Simulation summary

r2SCAN+rVV10 gives a pseudomorphic Ru overlayer on Ti(0001) a film strain from lattice mismatch, own HCP (0001) reference (+ = tensile, − = compressive) of 8.6 %.

r2SCAN+rVV10 predicts that a pseudomorphic Co overlayer on Re(0001) has a film strain from lattice mismatch, own HCP (0001) reference (+ = tensile, − = compressive) of 11.7 %.

r2SCAN+rVV10 gives a pseudomorphic Zn overlayer on Zr(0001) a film strain from lattice mismatch, own HCP (0001) reference (+ = tensile, − = compressive) of 24.6 % and an in-plane misfit strain with respect to fcc (111) of the same atomic volume (positive in tension) of 18.9 %.

r2SCAN+rVV10 gives a pseudomorphic Au overlayer on V(100) a misfit strain ε<sub>m</sub> of the film, referenced to its own fcc (100) (tensile positive) of 2.6 %.